At the HSE06 level, a Bi$_\text{As}$ center (site 6 of 6) in monoclinic Ga$_8$PAs$_6$Sb [Pm] (1 in every 12 substituted) shows a calculated largest gap near E$_F$ of 0.815 eV and a calculated HOMO-LUMO gap of 0.815 eV.
According to r2SCAN, a Ge$_\text{Al}$ center (site 1 of 3) in rhombohedral GaAl$_5$N$_5$P [R3] (1 in every 10 substituted) has a calculated largest gap near E$_F$ of 1.474 eV and a calculated HOMO-LUMO gap of 0.000 eV.
According to r²SCANh, a B$_\text{Al}$ center in cubic aluminum phosphide (1 in every 27 substituted) (remark: doubtful: the step to a band edge, which was taken from another method's bands, may not hold here) has a calculated largest gap near E$_F$ of 2.390 eV and a calculated HOMO-LUMO gap of 2.390 eV. Experimentally, undoped AlP (F-43m) has a band gap of 2.45 eV (300 K, indirect).
At the PBEsol level, a Ta$_\text{Ga}$ center in alpha-gallium oxide (1 in every 16 substituted) (remark: doubtful: the moment doesn't fit the electron count, so bands are partly filled on this k-mesh) shows a calculated largest gap near E$_F$ of 2.518 eV and a calculated HOMO-LUMO gap of 0.000 eV. Measurements on undoped Ga2O3 (α, corundum, R-3c) find a band gap of 5.1 eV.
At the MVS level, a Hg$_\text{Ga}$ center (site 2 of 2) in orthorhombic Ga$_6$N$_3$P$_2$As [C222] (doped with 16.7% mercury) (remark: doubtful: the cells may be in different spin or electronic states, so their differences needn't come from the stated change) shows a calculated largest gap near E$_F$ of 1.089 eV.
At the r2SCAN level, an Al$_\text{Cd}$ center in orthorhombic CdZn$_3$S$_3$Se [Pma2] (1 in every 4 substituted) shows a calculated largest gap near E$_F$ of 2.048 eV and a calculated HOMO-LUMO gap of 0.000 eV.
According to GAM, a Pt$_\text{Te}^{×}$ center in a sheet of PtPd$_2$Te$_3$Se$_3$ (36-atom supercell) has a calculated largest gap near E$_F$ of 0.634 eV and a calculated HOMO-LUMO gap of 0.634 eV.
At the HSEsol level, a neutral Se-on-Ag antisite in CsAgAu2Se2 [C2/m] (36-atom cell) shows a calculated largest gap near E$_F$ of 2.101 eV, a cell spin magnetic moment of 1 μ_B and a maximum site-projected spin moment of 0.105 μ_B.